Simulation summary

Zr3Nb2TaGe4 [P2/m] by r²SCAN => average distance d_avg from Zr to the 4 nearest atoms 2.755 Å, average distance d_avg from Nb to the 4 nearest atoms 2.708 Å
Nb2Zr2B3 [C2/m] by r²SCAN => average distance d_avg from Zr to the 4 nearest atoms 2.404 Å
ZrSnGeSiO8 [P1] by GGA-PBEsol => average distance d_avg from Zr to the 4 nearest atoms 1.945 Å